{"compound": "cubic NbW2Cr", "space_group": "#216", "method": "r²SCAN", "ΔEf [eV/atom]": 0.08}
{"compound": "orthorhombic La6Ag5Sb", "space_group": "#71", "method": "r²SCAN", "ΔEf [eV/atom]": -0.42}
{"compound": "tetragonal UMnAsN", "space_group": "#129", "method": "r²SCAN", "ΔEf [eV/atom]": -1.18}
{"compound": "orthorhombic CoNb3Se8", "space_group": "#25", "method": "r2SCAN+rVV10", "ΔEf [eV/atom]": -0.79}